Computed values

| crystal | symmetry | system | functional | remark | result |
|---|---|---|---|---|---|
| ordered Hf₀.₅Zr₀.₅O₂ | Pc, monoclinic | (F_{O}–Y_{Zr}) defect complex, polar orthorhombic phase, alternating Hf/Zr (001) layers, charge state 0, O site coordinated by 2 Zr (2.04–2.16 Å) and 1 Hf (2.13 Å) | r²SCAN | such values missed their lab check | initial-state O 1s core-level binding energy shift relative to the pristine crystal for an atom 2.3 Å from the defect center -0.21 eV; initial-state O 1s core-level binding energy shift relative to the pristine crystal for an atom 2.4 Å from the defect center -0.14 eV; initial-state O 1s core-level binding energy shift relative to the pristine crystal for an atom 2.5 Å from the defect center -0.24 eV; initial-state O 1s core-level binding energy shift relative to the pristine crystal for an atom 2.7 Å from the defect center 0.09 eV; initial-state O 1s core-level binding energy shift relative to the pristine crystal for an atom 2.8 Å from the defect center -0.26 eV; initial-state O 1s core-level binding energy shift relative to the pristine crystal for an atom 2.9 Å from the defect center -0.28 eV |
| baddeleyite (zirconia) | - | (Cl_{O}–Ga_{Zr}) defect complex, charge state 0, at the O site coordinated by 3 Zr at 2.05–2.16 Å | r²SCAN | such values missed their lab check | O 1s binding energy shift from the defect-free crystal in the initial-state approximation, for one atom 2.1 Å from the defect centre (lower value of 2 site types at this distance) -0.19 eV; O 1s BE shift vs. defect-free bulk in the initial-state approximation (single atom 2.1 Å from the defect centre, higher-valued of 2 environments at this distance) -0.04 eV; initial-state O 1s core-level binding energy shift relative to the pristine crystal for an atom 2.3 Å from the defect center -0.23 eV; initial-state O 1s core-level binding energy shift relative to the pristine crystal for an atom 2.5 Å from the defect center -0.02 eV; initial-state O 1s core-level binding energy shift relative to the pristine crystal for an atom 2.7 Å from the defect center -0.56 eV; initial-state O 1s core-level binding energy shift relative to the pristine crystal for an atom 3.0 Å from the defect center 0.23 eV |
| monoclinic hafnium oxide | - | (S_{O}–Cuᵢ) defect complex, charge state +1, at the O site coordinated by 3 Hf at 2.04–2.14 Å | r²SCAN | such values missed their lab check | initial-state O 1s core-level binding energy shift relative to the pristine crystal for an atom 3.0 Å from the defect center 0.03 eV; initial-state O 1s core-level binding energy shift relative to the pristine crystal for an atom 3.4 Å from the defect center 0.10 eV; initial-state O 1s core-level binding energy shift relative to the pristine crystal for an atom 3.5 Å from the defect center 0.13 eV; initial-state O 1s core-level binding energy shift relative to the pristine crystal for an atom 3.6 Å from the defect center 0.29 eV; initial-state O 1s core-level binding energy shift relative to the pristine crystal for an atom 4.1 Å from the defect center 0.36 eV; initial-state O 1s core-level binding energy shift relative to the pristine crystal for an atom 4.2 Å from the defect center 0.34 eV |
| rhombohedral lanthanum aluminate | - | (Mg_{Al}–N_{O}) defect complex, charge state +2 | r²SCAN | such values missed their lab check | initial-state O 1s core-level binding energy shift relative to the pristine crystal for an atom 5.4 Å from the defect center 0.44 eV |
| hexagonal lanthanum oxide | P3̄m1, trigonal | (Hf_{La}–Si_{La}) defect complex, charge state +2 | r²SCAN | such values missed their lab check | initial-state O 1s core-level binding energy shift relative to the pristine crystal for an atom 0.9 Å from the defect center 0.97 eV; initial-state O 1s core-level binding energy shift relative to the pristine crystal for an atom 2.1 Å from the defect center 0.45 eV; initial-state chemical shift of the O 1s binding energy with respect to the defect-free host, averaged over 2 atoms located 2.5 Å from the center of the defect 0.40 eV; mean O 1s BE shift vs. defect-free bulk in the initial-state approximation (2 atoms 2.9 Å from the defect centre, lower-valued of 2 groups at this distance) 0.48 eV; mean O 1s BE shift vs. defect-free bulk in the initial-state approximation (2 atoms 2.9 Å from the defect centre, higher-valued of 2 groups at this distance) 0.72 eV; initial-state O 1s core-level binding energy shift relative to the pristine crystal for an atom 3.8 Å from the defect center 0.65 eV |